Crystal  Case  Method  Remark  Relative decrease in lattice thermal conductivity κ_L at room temperature [%]  Increase in thermal resistivity at room temperature [m K/kW]
3C-silicon carbide  Feᵢ, +2 charge state, 1 × 10²⁰ defects per cm³, excluding phonon scattering by free carriers  HSE06 (partly with r2SCAN force constants) + T-matrix and Boltzmann transport  the same calculation in r2SCAN missed its lab check on dopants that give free carriers; the defect's scattering is probably a little low; may not be converged in the phonon mesh  51  1.9
cubic diamond (carbon)  W(C), 1 × 10²⁰ cm⁻³ defects in the +1 charge state, 1 unpaired electron each, excluding scattering by free carriers  r2SCAN + T-matrix and Boltzmann transport  this method missed its lab check on dopants that give free carriers; leaves out scattering by the defect's spin or reorientation; rough, as its electronic state depends on the k-points; the force constants are rough  87  2.8